DFT results

Formula & Case & Theory & Remark & ΔG of INT3 vs. separated reactants (bond intact, new ligand other than H2O on the metal, 25 °C) [kJ mol⁻¹] & G(product complex) − G(separated reactants) at 25 °C [kJ mol⁻¹] \\
\hline
aqueous-phase oxidation of Al(OH)2(H2O)-PH2 (a model cluster for AlP) with H2O2 at the Al-P bond & multistep oxidation in 1 M etchant with 3 extra explicit solvent waters & ωB97M-V/C-PCM//B3LYP-D4 & this method missed its lab check; includes the metal's uptake of water; the metal may hold too few waters & -59.1 & -440.7 \\